According to DFT-r2SCAN, the TcNi2 (012) surface (Immm, orthorhombic) (spin-unpolarized) has a surface energy of 2.8 J/m².
According to DFT-r2SCAN, the Cu2CdSiSeS3 (11-2) surface (Cm, monoclinic) has a surface energy of 0.5 J/m².
At the DFT-r2SCAN level, the Sr2Cu2In (013) surface (Immm, orthorhombic) shows a surface energy of 0.7 J/m².
According to DFT-r2SCAN, the CaCd3O4 (010) surface (Cmmm, orthorhombic) has a surface energy of 0.8 J/m².
At the r2SCAN+rVV10 level, the Tl4GeS4 (010) surface (Cc, monoclinic) shows a surface energy of 0.3 J/m².
According to DFT-r2SCAN, the Cu2Se3 (211) surface (Pmma, orthorhombic) has a surface energy of 0.3 J/m².
At the DFT-r2SCAN level, the TiNb4Mo3 (110) surface (P4/mmm, tetragonal) shows a surface energy of 2.4 J/m².
At the DFT-r2SCAN level, the (211) surface of Zn (Fm-3m) shows a surface energy of 0.7 J/m². When Zn (phase not stated) is measured, the mean surface energy is 0.83 J/m² (at the melting point).
According to r2SCAN+rVV10, the Zn2Sn2As3P (40-1) surface (C2, monoclinic) (remark: may be polar) has a surface energy of 0.9 J/m².
According to DFT-PBEsol, the Sc6MnBi2 (11-20) surface (P-62m, hexagonal) (spin-unpolarized) has a surface energy of 1.1 J/m².
At the r2SCAN+rVV10 level, the In3Se2S2 (0001) surface (R-3m, rhombohedral) shows a surface energy of 0.1 J/m².
At the DFT-r2SCAN level, the (11-1) surface of TiNb2C2 (C2/c) shows a surface energy of 2.3 J/m².
At the DFT-r2SCAN level, the Nb2Fe3Al (10-12) surface (P63/mmc, hexagonal) shows a surface energy of 2.7 J/m².
At the DFT-PBEsol level, the TiW3P4 (210) surface (Pm, monoclinic) shows a surface energy of 2.1 J/m².
At the DFT-r2SCAN level, the (100) surface of Ta3O7F (Cmmm) shows a surface energy of 0.7 J/m².
According to r2SCAN+rVV10, the Rb2Cd5As4 (100) surface (Cmcm, orthorhombic) has a surface energy of 0.5 J/m².